rev-vdW-DF2//r2SCAN+rVV10 gives tetrakis(ethylmethylamido)hafnium adsorbed on a full inhibitor layer of acetylacetone (enol) (bound by Hacac + OH* → C5H7O2* + H2O; 3.3 per nm²), less one molecule per cell, on amorphous HfO2 surface bearing 6.7 OH groups per nm² (1.19 nm² cell) (remark: not checked against measurements; crowded by its periodic images; one patch of a glass that a learned potential made) a non-dissociative adsorption energy (negative if bound) of -0.80 eV.
HSE06-D3(BJ)//r2SCAN+rVV10 predicts that bis(ethylcyclopentadienyl)ruthenium adsorbed on a full inhibitor layer of 2,2,6,6-tetramethyl-3,5-heptanedione (enol) (bound by Hthd + NH2* → C11H19O2* + NH3; 1.7 per nm²) on amorphous Si3N4 with 4.3 NH2 and 4.3 NH per nm² (1.16 nm² cell) (remark: not checked against measurements; one patch of a glass that a learned potential made; the slab has a lower form) has a non-dissociative adsorption energy (negative if bound) of -0.80 eV.
optB88-vdW//r2SCAN+rVV10 gives HfCl4 adsorbed on a full inhibitor layer of 3-hexyne (bound by hexyne + H* → C6H11*; 2.7 per nm²) on amorphous TiO2 surface bearing 4.1 OH groups per nm² (1.46 nm² cell) (remark: not checked against measurements; one patch of a glass that a learned potential made) a non-dissociative adsorption energy (negative if bound) of -1.84 eV.
r2SCAN+rVV10 predicts that bis(acetylacetonato)dicarbonylruthenium adsorbed on methylated amorphous SiO2 (a model of SiOCH), with 2.8 Si-CH3 and 1.4 OH per nm² (1.45 nm² cell) (remark: not checked against measurements; one patch of a glass that a learned potential made; the slab may have a lower form) has a non-dissociative adsorption energy (negative if bound) of -1.08 eV.
optB88-vdW//r2SCAN+rVV10 gives MoO2Cl2 adsorbed on a full inhibitor layer of benzotriazole (bound by benzotriazole + OH* → C6H4N3* + H2O; 3.6 per nm²) on amorphous Al2O3 surface bearing 7.2 OH groups per nm² (1.11 nm² cell) (remark: not checked against measurements; one patch of a glass that a learned potential made; the slab has a lower form) a non-dissociative adsorption energy (negative if bound) of -0.60 eV.
rev-vdW-DF2//r2SCAN+rVV10 gives tricarbonyl(trimethylenemethane)ruthenium adsorbed on a full inhibitor layer of aniline (bound by aniline → C6H6N* + H*; 4.5 per nm²) on clean C54-TiSi2(001) (1.57 nm² cell) (remark: not checked against measurements; the slab has a lower form) a non-dissociative adsorption energy (negative if bound) of -0.34 eV.
rev-vdW-DF2//r2SCAN+rVV10 predicts that tricarbonyl(2,3-dimethylbutadiene)ruthenium adsorbed on a full inhibitor layer of acetylacetone (enol) (bound by Hacac → C5H7O2* + ½ H2; 2.5 per nm²) on clean Ru(0001) surface (1.57 nm² cell) (remark: not checked against measurements; it binds more strongly between the inhibitors) has a non-dissociative adsorption energy (negative if bound) of -0.66 eV.
optB88-vdW//r2SCAN+rVV10 gives tetrakis(dimethylamido)hafnium adsorbed on a full inhibitor layer of trimethoxy(propyl)silane (bound by Si(nPr)(OMe)3 + H* → SiC5H13O2* + CH4O; 2.0 per nm²), less one molecule per cell, on amorphous WO3 with 4.1 OH per nm² (a model of tungsten's native oxide) (1.46 nm² cell) (remark: not checked against measurements; one patch of a glass that a learned potential made) a non-dissociative adsorption energy (negative if bound) of -1.42 eV.
r2SCAN+rVV10 predicts that Mo(CO)6 adsorbed on a full inhibitor layer of aniline (bound by aniline → C6H6N* + ½ H2; 2.6 per nm²) on bare Mo(110) (1.54 nm² cell) (remark: not checked against measurements) has a non-dissociative adsorption energy (negative if bound) of -0.53 eV.
rev-vdW-DF2//r2SCAN+rVV10 gives trimethoxy(propyl)silane adsorbed on amorphous MoO3, OH coverage 4.1 nm⁻² (native MoOx model) (1.46 nm² cell) (remark: not checked against measurements; one patch of a glass that a learned potential made) a non-dissociative adsorption energy (negative if bound) of -0.98 eV.
optB88-vdW//r2SCAN+rVV10 predicts that bis(ethylcyclopentadienyl)ruthenium adsorbed on a full inhibitor layer of pivalic acid (bound by tBuCOOH → C5H9O2* + ½ H2; 3.9 per nm²), less one molecule per cell, on TiN(100) (clean surface) (1.78 nm² cell) (remark: not checked against measurements; its electronic state is in doubt) has a non-dissociative adsorption energy (negative if bound) of -0.77 eV.
rev-vdW-DF2//r2SCAN+rVV10 gives H2O adsorbed on a full inhibitor layer of benzotriazole (bound by benzotriazole → C6H4N3* + ½ H2; 4.7 per nm²) on clean Cu(111) surface (1.48 nm² cell) (remark: r2SCAN+rVV10 missed its lab check on layers' densities and losses; includes a rearrangement of the surface) a non-dissociative adsorption energy (negative if bound) of -0.34 eV.